DFT results

In substituting for Zn in LaAuZnAs2 (P3m1) (1 in 9) was studied in BEEF-vdW (remark: doubtful), where its electronic density of states near the Fermi level (within about 0.4 eV) equals 0.210 states/eV per atom.
ScAgGe (P-6m2, #187) was studied in HSE12s, where its electronic density of states near the Fermi level (within about 0.4 eV) equals 0.225 states/eV per atom.
LaNi2Al5 (Immm, #71) was studied in DFT-LDA, where its electronic density of states near the Fermi level (within about 0.4 eV) equals 0.351 states/eV per atom.
A neutral Mg vacancy (V_Mg) (next to 2 Cu, 1 Ir, 5 La and 4 Mg) in Mg4La2IrCu (Amm2, #38) (24-atom supercell) was studied in r2SCAN meta-GGA, where its electronic density of states near the Fermi level (within about 0.4 eV) equals 0.603 states/eV per atom.
Pd2Cu7Al2Sn (Imm2, #44) was studied in r2SCAN meta-GGA, where its electronic density of states near the Fermi level (within about 0.4 eV) equals 0.316 states/eV per atom.
Within BEEF-vdW, a neutral Mg self-interstitial (Mg_i) in Mg5Rh4In (P4/mmm, #123) (40-atom supercell) is found to have an electronic density of states near the Fermi level (within about 0.4 eV) of 0.491 states/eV per atom.
Ti2VO6 (C222) was studied in GGA-PBEsol, where its electronic density of states near the Fermi level (within about 0.4 eV) equals 0.327 states/eV per atom, its spin polarisation of the electronic states near the Fermi level equals 67.10 % and its largest atomic spin magnetic moment equals 0.566 μ_B.
ScPdCuSn (F-43m, #216) was studied in r2SCAN+rVV10, where its electronic density of states near the Fermi level (within about 0.4 eV) equals 0.334 states/eV per atom.
LuScMnFe3C4 (C2, #5) was studied in SOGGA11, where its electronic density of states near the Fermi level (within about 0.4 eV) equals 0.628 states/eV per atom and its enthalpy of mixing ΔH_mix from the F222 end members LuScMn4C4 and LuScFe4C4 equals -3.031 meV/atom.
Within HSE06 hybrid DFT, Cd substituting for Sn (site 3 of 3) in Sr2MgPt2Sn3 (Cm) (1 in 12) is found to have an electronic density of states near the Fermi level (within about 0.4 eV) of 0.347 states/eV per atom.
A neutral N vacancy (V_N) in Ti4AlAsN2 (P-6m2, #187) (32-atom supercell) was studied in r2SCAN meta-GGA, where its electronic density of states near the Fermi level (within about 0.4 eV) equals 0.512 states/eV per atom.
Within GGA-PBEsol, a neutral Al-on-Rh antisite (Al_Rh) in Ru2RhCoAl4 (R-3m, #166) (32-atom supercell) is found to have an electronic density of states near the Fermi level (within about 0.4 eV) of 0.345 states/eV per atom.
Within r2SCAN meta-GGA, HfTi7C2N2 (Pmm2, #25) is found to have an electronic density of states near the Fermi level (within about 0.4 eV) of 0.529 states/eV per atom.
Within GGA-PBEsol, a neutral Ni vacancy (V_Ni) (site 3 of 4) in Ni9ZnGa2 (P4/mmm, #123) (48-atom supercell) is found to have an electronic density of states near the Fermi level (within about 0.4 eV) of 1.126 states/eV per atom, a spin polarisation of the electronic states near the Fermi level of -27.81 %, a total magnetization of the cell of 9.97 μ_B and a largest atomic spin magnetic moment of 0.411 μ_B.
Sr6AuN (C2/m) was studied in HISS, where its electronic density of states near the Fermi level (within about 0.4 eV) equals 0.604 states/eV per atom.
A neutral S-on-W antisite (S_W) in Ta2WMoS8 (P3m1, #156) (48-atom supercell) was studied in HSE06+D3(BJ), where its electronic density of states near the Fermi level (within about 0.4 eV) equals 0.335 states/eV per atom.
Zr3SiGe2 (C2/c, #15) was studied in mBEEF, where its electronic density of states near the Fermi level (within about 0.4 eV) equals 0.351 states/eV per atom.
B-site Ga (Ga_B) (3-fold site) in Ti3B4 (C2/m, #12) (substitution level 1/20) was studied in GGA-PBEsol, where its electronic density of states near the Fermi level (within about 0.4 eV) equals 0.401 states/eV per atom.
Ti5Si4 (P4_12_12, #92) was studied in GGA-PBEsol, where its electronic density of states near the Fermi level (within about 0.4 eV) equals 0.628 states/eV per atom.
Within DFT-LDA, LaCoGa6 (P4/mmm, #123) is found to have an electronic density of states near the Fermi level (within about 0.4 eV) of 0.407 states/eV per atom.
Within HSEsol, a neutral Sr vacancy (V_Sr) (5-fold site) in SRO (C222_1, #20) (40-atom supercell) is found to have an electronic density of states near the Fermi level (within about 0.4 eV) of 0.327 states/eV per atom.
Within optB88-vdW, MoReS3Se (Cm, #8) (remark: doubtful: the average over energy may be far from the value at the Fermi level itself, and can even change the other way) is found to have an electronic density of states near the Fermi level (within about 0.4 eV) of 0.441 states/eV per atom.
A neutral Ta-on-Nb antisite (Ta_Nb) in HfTa4Nb2C7 (C2/m, #12) (28-atom supercell) was studied in r2SCAN-L, where its electronic density of states near the Fermi level (within about 0.4 eV) equals 0.308 states/eV per atom.
Within HSE06 hybrid DFT, a neutral Ga-on-Zn antisite (Ga_Zn) in Sc3ZnGa2 (P4/mmm, #123) (24-atom supercell) is found to have an electronic density of states near the Fermi level (within about 0.4 eV) of 0.384 states/eV per atom.
Within optB86b-vdW+U, rocksalt cadmium oxide is found to have an electronic density of states near the Fermi level (within about 0.4 eV) of 0.279 states/eV per atom.
A neutral Ar interstitial defect (Ar_i) in Ca6AuAg (I4/mmm, #139) (32-atom supercell) was studied in DFT-LDA, where its electronic density of states near the Fermi level (within about 0.4 eV) equals 0.910 states/eV per atom.
A neutral Ge-on-Si antisite (site 3 of 4) in Si2CGe (Pmc21) (32-atom cell) was studied in HSE06 hybrid DFT, where its electronic density of states near the Fermi level (within about 0.4 eV) equals 0.042 states/eV per atom.
Within mBEEF, a neutral Sb vacancy (V_Sb) (next to 3 Al and 1 Ga) in Ga3AlP2Sb2 (P3m1, #156) (32-atom supercell) is found to have an electronic density of states near the Fermi level (within about 0.4 eV) of 0.120 states/eV per atom.
InAlPSb (P3m1) was studied in DFT-LDA, where its electronic density of states near the Fermi level (within about 0.4 eV) equals 0.131 states/eV per atom.
Mn substituting for Ir in Ir2NiGa (Fm-3m) (1 in 16) was studied in GGA-PBEsol, where its electronic density of states near the Fermi level (within about 0.4 eV) equals 0.973 states/eV per atom, its spin polarisation of the electronic states near the Fermi level equals -12.23 %, its total magnetization of the cell equals 12.78 μ_B and its largest atomic spin magnetic moment equals 3.141 μ_B.
Sc3Zr3MnAs2 (P31m, #157) was studied in r2SCAN meta-GGA, where its electronic density of states near the Fermi level (within about 0.4 eV) equals 1.044 states/eV per atom.
Within r2SCAN meta-GGA, Ga-site Si (Si_Ga) in Sc4RuCu2Ga (R-3m, #166) (substitution level 1/4) is found to have an electronic density of states near the Fermi level (within about 0.4 eV) of 0.562 states/eV per atom.